Calculated properties

LaNiGe [I41md] by PET-OMat-S (machine-learned potential) (remark: without LO-TO splitting) → highest phonon wavenumber at q = 0 (without LO–TO splitting) 230 cm^-1
V2S3Te [P3m1], with the lattice vectors of Ge2S3Te by r²SCAN+rVV10 (remark: without LO-TO splitting) → highest phonon wavenumber at q = 0 (without LO–TO splitting) 340 cm^-1
Hf2PtSe3STe2 [Cm], +3% biaxial strain in the (001) plane, other dimensions held by r²SCAN+rVV10 → theoretical electronic band gap 0.39 eV
NaAg3ZrSe4 [P-43m] by PBEsol → elastic stiffness constant C44 7.42 GPa, longitudinal sound velocity vl (polycrystalline) 3.127 km/s
Ti3C2N [P-3m1] by r2SCAN → intrinsic resistivity at 300 K 12.4 μΩ cm
Cu2AgC3N3S3 [Cm] by HSE03 → average electron effective mass 0.56 m0
V8SiGe3 [P422], on the lattice of Mo8SiGe3 by r2SCAN → theoretical electronic band gap 0.00 eV
HfOsCoGa [F-43m] by HSE06 (remark: doubtful) → theoretical electronic band gap 0.43 eV
BaSc2Ag3 [P4/mmm], on the lattice of BaY2Ag3 by WC → D(E) averaged from about 0.2 eV below to about 0.2 eV above EF 0.928 states/eV per atom
BaPtIn5 [P4/mmm] by SG4 (remark: without LO-TO splitting) → highest phonon wavenumber at q = 0 (without LO–TO splitting) 157 cm^-1
Cd5MgS4Se2 [P-3m1] by PET-OMAD-S (machine-learned potential) → cell volume per atom 20.2 Å³ per atom
Zr4O [Pm-3m] by r²SCAN+rVV10 → formation energy -1.23 eV/atom
LaSi4Ge [Cm] by PBEsol → formation energy -0.27 eV/atom
BaSiN2 [I-42d] by SOGGA11 → total (electronic + ionic) dielectric constant 31.1
NiAgGaAl [F-43m] by PBEsol → K0 135 GPa
Li2MgZnAs2 [P-4m2] by PBEsol → elastic stiffness constant C13 29.31 GPa, elastic stiffness constant C33 103.0 GPa, elastic stiffness constant C44 41.86 GPa, polycrystalline Poisson's ratio ν (Hill average) 0.203, longitudinal sound velocity vl (polycrystalline) 5.256 km/s, transverse sound velocity vt of the polycrystalline aggregate 3.209 km/s
CdSbI [P21/m] by SCAN+rVV10 → formation energy -0.42 eV/atom
Mo2AuC [P63/mmc], with the lattice vectors of Nb2AuC by r²SCAN+SOC → D(E) averaged from about 0.2 eV below to about 0.2 eV above EF 0.677 states/eV per atom
MgTiGa2 [P4/mmm], -0.8% uniaxial strain parallel to [001] by PBEsol → min. optical phonon freq. at Γ (imag. as negative) 144.8 cm^-1
SrPdRhGe2 [I-4m2], with the lattice vectors of CaPdRhGe2 by HSE06 → D(E) averaged from about 0.2 eV below to about 0.2 eV above EF 0.510 states/eV per atom
KSrRhF6 [P312] by PET-MAD-S 1.6 (machine-learned potential) (remark: without LO-TO splitting) → highest phonon wavenumber at q = 0 (without LO–TO splitting) 517 cm^-1
MgPtP [P-6m2] by PBEsol → formation energy -0.67 eV/atom
HgIn2Se2Te2 [C2] by HSE06 → ⟨dNN⟩ (In site, 4-fold coordination) 2.709 angstrom
Sr2LuWO6 [C2/m] by r²SCAN+D3(BJ)-ATM → formation energy -3.15 eV/atom